| Formula | Space group | Case | Method | Remark | Substitutional energy [eV] |
|---|---|---|---|---|---|
| TaNbAl₂ | P4/mmm | W on the Ta site, 1/8 substitution | MS1 | doubtful: it includes the strain energy of another functional's geometry | 0.7 |
| K₂AuSb | Cmcm | Cd on the Au site, 1/8 substitution | mBEEF | doubtful: it includes the strain energy of another functional's geometry | 1.3 |
| MgNbGa2 | P4/mmm | Zn substituting for Mg, 1 in 8 | r2SCAN | - | -0.1 |
| Ga₇Te₁₀ | R32 | Ge on the Te site (site 1 of 5), 1/20 substitution | SevenNet-l3i5 (machine-learned potential) | - | 1.3 |
| MgWRh₆ | P4/mmm | vanadium on the W site, 1/4 substitution | HSE06 | - | -0.1 |
| RuRh₄Al₅ | P4/mmm | Pd on the Ru site, 1/4 substitution | PET-MAD-S 1.6 (machine-learned potential) | - | -0.5 |
| H₂MnPCO₆ | C2/m | Ge on the P site, 1/4 substitution | r2SCAN+rVV10 | doubtful: it includes the strain energy of another functional's geometry | 3.2 |
| NaGaO2 | I-42d | Mg substituting for Na, 1 in 8 | r2SCAN | - | 0.5 |
| Cd₂HgO₃ | R3̄m | Tl on the Cd site, 1/8 substitution | N12 | - | 0.8 |
| zincblende MgSe | - | Ag on the Mg site, 1/27 substitution | PBEsol | - | 3.4 |
| GaAl₄AsSb₄ | R3m | Si on the Sb site (site 3 of 4), 1/28 substitution | r2SCAN+SOC | doubtful: it includes the strain energy of another functional's geometry | 1.2 |
| Ga₄PAs₃ | P4̄m2 | S on the P site, 1/4 substitution | r2SCAN+D4 | - | 0.5 |